According to DFT-r2SCAN, Pt2NiGa (I4/mmm) has a crystal density of 15.60 g cm⁻³, an energy above the lowest-energy combination of other phases of -12 meV atom⁻¹, a cohesion energy of 5.17 eV per atom and an electronic DOS g(EF) of 0.49 per eV per atom.
At the DFT-r2SCAN level, SrLa3MgAlO8 (Amm2) shows a crystal density of 6.17 g cm⁻³, an energy above the lowest-energy combination of other phases of 3 meV atom⁻¹ and a cohesion energy of 6.43 eV per atom.
At the DFT-PBEsol level, CsNa2Au3S3 (Pmma) shows a crystal density of 6.07 g cm⁻³.
According to DFT-PBE, cubic NaNbO3 has a crystal density of 4.33 g cm⁻³, an energy above the lowest-energy combination of other phases of 38 meV atom⁻¹ and a cohesion energy of 5.97 eV per atom. In experiments on NaNbO3 (orthorhombic, Pbcm), the density is 4.55 g/cm³.
At the DFT-r2SCAN level, Lu2Mn2Si2C (C2/m) shows a crystal density of 8.10 g cm⁻³, an energy above the lowest-energy combination of other phases of -36 meV atom⁻¹, a cohesion energy of 5.22 eV per atom and an electronic DOS g(EF) of 0.43 per eV per atom.
At the DFT-r2SCAN level, Zr2IBr2Cl3 (Amm2) shows a crystal density of 3.50 g cm⁻³, an energy above the lowest-energy combination of other phases of 7 meV atom⁻¹ and a cohesion energy of 4.13 eV per atom.
According to r2SCAN+rVV10, BeMnSiTe4 (I-4) has a crystal density of 4.93 g cm⁻³, an energy above the lowest-energy combination of other phases of 50 meV atom⁻¹ and a cohesion energy of 3.46 eV per atom.
At the r2SCAN+U+rVV10 level, Ag7Fe2O2Cl9 (Immm) shows a crystal density of 5.20 g cm⁻³, an energy above the lowest-energy combination of other phases of 40 meV atom⁻¹ and an electronic DOS g(EF) of 0.17 per eV per atom.
According to DFT-r2SCAN, Ag5Fe3In2S10 (Pm) has a crystal density of 4.69 g cm⁻³, an energy above the lowest-energy combination of other phases of 26 meV atom⁻¹ and a cohesion energy of 3.60 eV per atom.
At the DFT-r2SCAN level, Sr2HfTiO6 (I4/m) shows a crystal density of 6.47 g cm⁻³, an energy above the lowest-energy combination of other phases of 13 meV atom⁻¹ and a cohesion energy of 6.71 eV per atom.
According to DFT-r2SCAN, Rb3InSn4 (Cmcm) has a crystal density of 3.99 g cm⁻³, an energy above the lowest-energy combination of other phases of 49 meV atom⁻¹ and a cohesion energy of 2.48 eV per atom.
According to DFT-r2SCAN, Cs4Al3F13 (P4/mmm) has a crystal density of 4.48 g cm⁻³, an energy above the lowest-energy combination of other phases of 39 meV atom⁻¹ and a cohesion energy of 4.80 eV per atom.
At the r2SCAN+U level, Ca3ZnCoO6 (R-3c) shows a crystal density of 4.53 g cm⁻³ and an energy above the lowest-energy combination of other phases of 3 meV atom⁻¹.
According to DFT-r2SCAN, Th3Zr2Pt5Sn5 (R3m) has a crystal density of 11.13 g cm⁻³, an energy above the lowest-energy combination of other phases of 27 meV atom⁻¹ and a cohesion energy of 6.07 eV per atom.
At the DFT-r2SCAN level, ScNiSi (P-62m) shows a crystal density of 4.99 g cm⁻³, an energy above the lowest-energy combination of other phases of 66 meV atom⁻¹, a cohesion energy of 5.29 eV per atom and an electronic DOS g(EF) of 0.47 per eV per atom.
At the DFT-r2SCAN level, LiInCr4O8 (F-43m) shows a crystal density of 5.10 g cm⁻³, an energy above the lowest-energy combination of other phases of 3 meV atom⁻¹ and a cohesion energy of 5.23 eV per atom.
At the r2SCAN+rVV10 level, 2H-BaNiO3 (P63/mmc) shows a crystal density of 6.24 g cm⁻³, an energy above the lowest-energy combination of other phases of -112 meV atom⁻¹ and a cohesion energy of 5.16 eV per atom.
At the DFT-r2SCAN level, Cs3InCl6 (F-43m) shows a crystal density of 3.29 g cm⁻³ and a cohesion energy of 3.18 eV per atom.
At the DFT-r2SCAN level, YbCuP (P63/mmc) shows a crystal density of 8.44 g cm⁻³, an energy above the lowest-energy combination of other phases of -67 meV atom⁻¹, a cohesion energy of 4.15 eV per atom and an electronic DOS g(EF) of 0.43 per eV per atom.
According to DFT-r2SCAN, LuPtAs (P63/mmc) has a crystal density of 12.67 g cm⁻³, an energy above the lowest-energy combination of other phases of 86 meV atom⁻¹, a cohesion energy of 5.52 eV per atom and an electronic DOS g(EF) of 0.26 per eV per atom.
At the r2SCAN+rVV10 level, Hg2Ni3PdS6 (P-3m1) shows a crystal density of 7.01 g cm⁻³, a cohesion energy of 3.65 eV per atom and an electronic DOS g(EF) of 0.194 per eV per atom.
According to r2SCAN+U, Ba2MnTcO6 (R3m) has a crystal density of 6.53 g cm⁻³ and an energy above the lowest-energy combination of other phases of -3 meV atom⁻¹.
According to DFT-PBE, Pa2U (P63/mmc) has a crystal density of 16.66 g cm⁻³, an energy above the lowest-energy combination of other phases of 178 meV atom⁻¹, a cohesion energy of 6.54 eV per atom and an electronic DOS g(EF) of 2.88 per eV per atom.
According to DFT-r2SCAN, RbFeBr3 (I4/mmm) has a crystal density of 3.14 g cm⁻³ and a cohesion energy of 3.09 eV per atom.
According to DFT-r2SCAN, BaY2O4 (Pnma) has a crystal density of 5.77 g cm⁻³, an energy above the lowest-energy combination of other phases of -29 meV atom⁻¹ and a cohesion energy of 6.68 eV per atom.
At the DFT-r2SCAN level, LiCuFe4O8 (C2/m) shows a crystal density of 4.98 g cm⁻³, an energy above the lowest-energy combination of other phases of 15 meV atom⁻¹, a cohesion energy of 4.92 eV per atom and an electronic DOS g(EF) of 0.08 per eV per atom.
At the DFT-r2SCAN level, Th3Pd3Sn2Ge (P63mc) shows a crystal density of 10.38 g cm⁻³, an energy above the lowest-energy combination of other phases of 57 meV atom⁻¹, a cohesion energy of 5.41 eV per atom and an electronic DOS g(EF) of 0.14 per eV per atom.
At the DFT-r2SCAN level, SrBe2WO6 (I41/a) shows a crystal density of 5.34 g cm⁻³, an energy above the lowest-energy combination of other phases of 186 meV atom⁻¹ and a cohesion energy of 6.18 eV per atom.
According to r2SCAN+rVV10, CsRaBi (P4/nmm) has a crystal density of 5.58 g cm⁻³, an energy above the lowest-energy combination of other phases of 59 meV atom⁻¹ and a cohesion energy of 2.46 eV per atom.
At the DFT-PBEsol level, Ni2CoSn (Cmcm) shows a crystal density of 9.87 g cm⁻³ and an electronic DOS g(EF) of 0.97 per eV per atom.
According to DFT-r2SCAN, Li4Rh8Sn3 (Pm-3m) has a crystal density of 9.06 g cm⁻³, an energy above the lowest-energy combination of other phases of 222 meV atom⁻¹, a cohesion energy of 4.25 eV per atom and an electronic DOS g(EF) of 0.54 per eV per atom.
At the r2SCAN+rVV10 level, Th3O4S2 (P4/nmm) shows a crystal density of 9.15 g cm⁻³, an energy above the lowest-energy combination of other phases of 1 meV atom⁻¹ and a cohesion energy of 7.76 eV per atom.